First-principles data

rev-vdW-DF2 run on Pd4Au3Al (space group I4/mmm, tetragonal), neutral vacancy on the Au sublattice (VAu) (next to 4 Al and 8 Pd), 32-site supercell finished: density of states within about 0.4 eV of the Fermi energy = 0.434 states/eV per atom
DFT-PBEsol run on ZrTa4C3 (space group P6_3/mmc, hexagonal), substitutional Ge impurity at the C site (GeC) (site 1 of 2), Ge doping level: 16.7% finished: density of states within about 0.4 eV of the Fermi energy = 0.596 states/eV per atom
HSEsol run on Rh8Pt3 (space group C2/m, monoclinic), neutral vacancy on the Rh sublattice (VRh) (site 2 of 4), 33-site supercell finished: density of states within about 0.4 eV of the Fermi energy = 0.984 states/eV per atom
hybrid DFT (HSE06) run on Y6Bi2Sb3Te (space group C2/m, monoclinic) finished: density of states within about 0.4 eV of the Fermi energy = 0.184 states/eV per atom
r2SCAN+D3(BJ) run on tetragonal YC2 (space group I4/mmm) finished: density of states within about 0.4 eV of the Fermi energy = 0.246 states/eV per atom
MS-B86bl run on auricupride (AuCu3), substitutional In impurity at the Cu site (InCu), site fraction 1/24 finished: density of states within about 0.4 eV of the Fermi energy = 0.306 states/eV per atom
hybrid DFT (HSE06) run on ordered Sn0.5Ge0.25Si0.25 (space group Ama2, orthorhombic) finished: density of states within about 0.4 eV of the Fermi energy = 0.061 states/eV per atom
BLYP run on Pt3Al (space group P4/mbm), Na substituting for Al, 1 in 8 finished: density of states within about 0.4 eV of the Fermi energy = 0.637 states/eV per atom
MS0 run on Sc4AsS3 (space group I4/mmm, tetragonal), neutral vacancy on the Sc sublattice (VSc) (next to 1 As and 5 S), 32-site supercell finished: density of states within about 0.4 eV of the Fermi energy = 0.395 states/eV per atom
MS0 run on HfZrCS (space group P-6m2) finished: density of states within about 0.4 eV of the Fermi energy = 0.210 states/eV per atom
DFT (r2SCAN) run on Y2Pd2In (space group P4/mbm, tetragonal) finished: density of states within about 0.4 eV of the Fermi energy = 0.543 states/eV per atom
DFT-PBEsol run on ScPd6Sb (space group P4/mmm, tetragonal) finished: density of states within about 0.4 eV of the Fermi energy = 0.413 states/eV per atom
optB88-vdW run on NiSn2 (space group Fm-3m), neutral Sn-on-Ni antisite, 24-atom cell (remark: doubtful) finished: density of states within about 0.4 eV of the Fermi energy = 0.529 states/eV per atom
DFT (r2SCAN) run on Pt4In (space group C2/c), Cd substituting for In, 1 in 6 finished: density of states within about 0.4 eV of the Fermi energy = 0.604 states/eV per atom
r2SCAN+rVV10 run on CaAl2Si2 (space group P6_3/mmc, hexagonal), neutral vacancy on the Ca sublattice (VCa), 30-site supercell finished: density of states within about 0.4 eV of the Fermi energy = 0.235 states/eV per atom
DFT (r2SCAN) run on Hf3Zr3Ti2N8 (space group Cm, monoclinic), neutral Zr-on-Ti antisite (ZrTi) (site 2 of 2), 48-site supercell finished: density of states within about 0.4 eV of the Fermi energy = 0.349 states/eV per atom